HfTi5In2 (space group Cmmm) was studied in r2SCAN+D3(BJ)-ATM, where its ΔE_mix vs. I4/mmm Ti₃In and I4/mmm Hf₃In equals 27.78 meV/atom.